First-principles data

With rVV10, we obtain for a 2D sheet of molybdic oxide-II (2 layers) a CBM effective mass of 0.67 m_e.
Calculations on SrCaC2O6 (Pmc21) with PBE yield a CBM effective mass of 1.11 m_e.
Calculations on InScGaN$_3$ (Cm) with PBEsol yield a CBM effective mass of 0.29 m_e.
With mBJ, we obtain for AlInO$_3$ (R3c) a CBM effective mass of 0.37 m_e.
With PBE+D3, we obtain for a 2D sheet of SnZnSe$_2$ (R3m) (1 layer) a CBM effective mass of 0.44 m_e.
With PBEsol, we obtain for SnSiO4 (C2221) a CBM effective mass of 0.54 m_e.
With rVV10, we obtain for ordered GeS$_{0.25}$Se$_{0.75}$ (Pm) (remark: doubtful) a CBM effective mass of 0.28 m_e.
With PBE, we obtain for ordered CdS$_{0.2}$Se$_{0.8}$ (R3m) a CBM effective mass of 0.06 m_e.
With PBE+U, we obtain for a 2D sheet of CdMnCl$_4$ a CBM effective mass of 0.47 m_e.
Calculations on Sb$_2$STe$_2$ (R3m) with LDA (remark: doubtful) yield a CBM effective mass of 0.13 m_e.
With LDA, we obtain for K$_4$AgAuBi$_2$ (C2/m) a CBM effective mass of 0.36 m_e.
With r2SCAN, we obtain for Na$_6$AuAgO$_4$ (Cmmm) a CBM effective mass of 1.15 m_e.
With PBE, we obtain for ordered Sc$_{0.5}$In$_{0.5}$N (C2/m) (remark: doubtful) a CBM effective mass of 0.79 m_e.
With PBEsol, we obtain for Ag$_8$SO$_3$ (F$\bar{4}$3m) a CBM effective mass of 0.45 m_e.
Calculations on SnGe$_2$Si$_3$C$_6$ (P$\bar{6}$2m) with LDA yield a CBM effective mass of 0.37 m_e.
With optB88-vdW, we obtain for a sheet of InGaSe2 (P63mc) (1 layer) a CBM effective mass of 0.16 m_e.
Calculations on Mg4ZrGeO8 (I-4) with PBEsol yield a CBM effective mass of 0.39 m_e.
Calculations on In$_2$GaPAs$_2$ (Imm2) with PBE+D3 (remark: doubtful: the gap is so narrow that the bands may be inverted) yield a CBM effective mass of 0.02 m_e.
Calculations on a sheet of WMoS2Se2 (Cm) (2 layers) with LDA (VWN) yield a CBM effective mass of 0.47 m_e.
Calculations on cadmium carbonate (CdCO$_3$) (Pnma) with PBE yield a CBM effective mass of 0.59 m_e.
Calculations on a 2D sheet of SnGeSSe$_3$ (Pm) (1 layer) with rev-vdW-DF2 (remark: doubtful: the gap is so narrow that the bands may be inverted) yield a CBM effective mass of 0.37 m_e.
Calculations on SnGeSiN$_4$ (P2$_1$/m) with PBEsol yield a CBM effective mass of 0.28 m_e.
With PBEsol+D3, we obtain for a 2D sheet of ordered Mg$_{0.5}$Zn$_{0.5}$Cl$_2$ (C2/m) (1 layer) a CBM effective mass of 1.97 m_e.
With RPBE, we obtain for Al$_3$In$_3$SbAs$_4$P (Cm) a CBM effective mass of 0.05 m_e.
With r2SCAN, we obtain for Cd4TeSe2S (P-42m) a CBM effective mass of 0.10 m_e.
With PBE+D3(BJ), we obtain for Ba$_2$SrPbF$_4$Cl$_2$I$_2$ (Pm) (remark: doubtful) a CBM effective mass of 1.13 m_e.
Calculations on Al5As2PSb2 (C2) with PBE (remark: doubtful) yield a CBM effective mass of 0.33 m_e.
Calculations on Zn$_2$SnGeN$_4$ (Pc) with PBEsol yield a CBM effective mass of 0.11 m_e.
Calculations on LaLuTa$_2$O$_8$ (P2) with LAK yield a CBM effective mass of 1.91 m_e.
With PBE+D3(BJ), we obtain for Sr$_6$AlGaN$_6$ (P$\bar{6}$) a CBM effective mass of 0.20 m_e.
Calculations on sodium hydride (NaH) (Fm$\bar{3}$m) with PBEsol yield a CBM effective mass of 0.46 m_e.
With r2SCAN, we obtain for Sc$_3$GaBAl$_3$N$_8$ (Pm) a CBM effective mass of 0.32 m_e.